## Mg₂O₄Si (space group C2/m), under 7.5 GPa
MACE-MPA-0 (machine-learned potential) results
enthalpy relative to the Pnma structure: 239.1 meV/atom

## Cu2ScPd (space group P4/mmm)
PBE results
theoretical band gap: 0.00 eV